Calculated properties

## InS (indium monosulfide), 2D form, strained +0.8% along both in-plane axes
GGA-PBEsol results
CBM depth below vacuum: 4.57 eV

## ordered Sn₀.₇₅Ge₀.₂₅S₂, 2D form, uniaxial strain εxx = +3%, x ∥ shortest lattice vector
PBEsol+D3(BJ) results
CBM depth below vacuum: 5.61 eV

## In2Ga2Se3Te, sheet, +1.5% biaxial strain in its plane
WC results
remark: doubtful
CBM depth below vacuum: 4.11 eV

## CrOCl, sheet
GGA-PBE results
CBM depth below vacuum: 4.94 eV

## SnZnSe2, sheet
SCAN results
remark: doubtful
CBM depth below vacuum: 3.97 eV

## FGeH₆P, 2D form
PBE0@PBE results
remark: doubtful
CBM depth below vacuum: 2.01 eV

## NaBiCl₄ (sodium tetrachlorobismuthate), 2D form, strained +1% along both in-plane axes
LAK results
CBM depth below vacuum: 4.51 eV

## CdBrI, sheet, -0.8% biaxial strain in its plane
r²SCAN results
remark: doubtful
CBM depth below vacuum: 3.71 eV

## SnO, sheet, +2% uniaxial strain in its plane, at right angles to a shortest lattice vector
HSE06@PBE results
CBM depth below vacuum: 2.72 eV

## Br₄CdPb, 2D form
WC results
CBM depth below vacuum: 3.73 eV

## Mg3SnO4, sheet
GGA-PBE results
remark: doubtful
CBM depth below vacuum: 2.96 eV

## Hf₃S₈Sn, 2D form, lattice fixed to that of SnPt₃S₈
GGA-PBE results
CBM depth below vacuum: 6.39 eV

## GaTe (gallium telluride), 2D form, strained +3% along both in-plane axes
GGA-PBEsol results
CBM depth below vacuum: 4.05 eV

## CdI₂ (cadmium iodide), 2D form, strained +1% along both in-plane axes
HSE06@PBE results
CBM depth below vacuum: 3.62 eV

## BN (boron nitride), 2D form
r²SCAN+rVV10 results
CBM depth below vacuum: 0.86 eV

## BiSb₃SeTe₅, 2D form
GGA-PBEsol results
remark: doubtful
CBM depth below vacuum: 4.33 eV